First-principles data

We ran r²SCAN on Y6Cu5Zn (Cmmm, #65) and found that its number of electrons in occupied 4d states per Y atom is 2.3, its centre of gravity of the occupied Y 4d states with respect to the Fermi energy is -1.95 eV, its number of electrons in occupied 3d states per Cu atom is 9.7, its centre of gravity of the occupied Cu 3d states with respect to the Fermi energy is -3.15 eV, its number of electrons in occupied 3d states per Zn atom is 9.9 and its centre of gravity of the occupied Zn 3d states with respect to the Fermi energy is -7.30 eV.

When BaCu2Al9 (I41/amd, #141) is calculated with r²SCAN, the bare intraband plasma frequency ħω_p is 4.48 eV, the smallest eigenvalue of the unscreened plasma frequency tensor is 3.95 eV, the energy of the lowest plasmon mode is 13.31 eV, the Q_LSP (−ε′/ε″) at 633 nm is 1.0, the αs (opaque sample) is 22 % and the luminous transmittance of a 10 nm thick film is 15 %.